{"formula": "Hf2FeSi", "sg": "Cmcm", "xc": "MACE-MPA-0 (machine-learned potential)", "bulk modulus B [GPa]": 125}
{"formula": "Mg2HfTiN4", "sg": "P1", "xc": "PET-OMAD-S (machine-learned potential)", "bulk modulus B [GPa]": 186}
{"formula": "Pd2Sn", "sg": "P63/mmc", "xc": "PET-OMat-S (machine-learned potential)", "bulk modulus B [GPa]": 135}
{"formula": "SrLi2Ni", "sg": "Cmcm", "case": "at the lattice parameters of SrLi2Pd", "xc": "HSE06 hybrid DFT", "bulk modulus B [GPa]": 20}
{"formula": "MoB3", "sg": "R-3m", "xc": "r2SCAN meta-GGA", "bulk modulus B [GPa]": 279}
{"formula": "Mg7Ga", "sg": "P-6m2", "case": "on the lattice of Mg7Sn", "xc": "r2SCAN meta-GGA", "bulk modulus B [GPa]": 35}
{"formula": "Ag7Cu3", "sg": "C2/m", "xc": "EAM (force field)", "bulk modulus B [GPa]": 115}
{"formula": "Mg4Pt3Al", "sg": "P4/mmm", "xc": "PET-OMat-S (machine-learned potential)", "bulk modulus B [GPa]": 104}
{"formula": "D022 ZrAl3", "sg": "I4/mmm", "xc": "SevenNet-0 (machine-learned potential)", "bulk modulus B [GPa]": 111}
{"formula": "SrPtCuGe2", "sg": "I-4m2", "xc": "MACE-MPA-0 (machine-learned potential)", "bulk modulus B [GPa]": 72}
{"formula": "Zr5Ge", "sg": "P-62m", "xc": "MACE-MPA-0 (machine-learned potential)", "bulk modulus B [GPa]": 107}
{"formula": "LiAlS2", "sg": "I-42d", "xc": "HSE06 hybrid DFT", "bulk modulus B [GPa]": 49}